Formula & Symmetry & Case & Theory & Result \\
\hline
C$_2$Se$_2$Zn & Pc & under biaxial strain of +2.4% in the (010) plane & PBEsol & longest center-to-vertex distance in the Zn coordination polyhedron 2.547 Å; perpendicular strain ε$_⊥$ along the (010) normal -1.630 % \\
Mg2NbGeO6 & R3 & - & PBE & enthalpy of formation -2.3 eV per atom \\
Al$_3$AsGa$_2$N$_4$ & Imm2 & - & r²SCAN & cell volume per atom 13 Å³ per atom \\
In5GaP2Sb4 & Cm & +2% biaxial strain in the (001) plane, other dimensions held & PET-MAD-S 1.6+D3(BJ) (machine-learned potential) & E$_{strain}$ 9.153 meV per atom; mean biaxial stress (tension positive) 2.297 GPa \\
SnTiSe4 & P-3m1 & - & PBE+D3(BJ) & electronic DOS in a window of about ±0.4 eV centered on the Fermi energy 0.586 states/eV per atom \\
Co$_2$Cu & I4/mmm & - & SevenNet-0 (machine-learned potential) & enthalpy of formation 0.7 eV per atom \\
alpha-AlLiO$_2$ & - & external pressure of 6 GPa & PBE+D3 & m$_e$* 0.54 m_e \\
HfN$_2$Si & P4/mmm & - & PET-OMat-S (machine-learned potential) & enthalpy of formation -0.6 eV per atom \\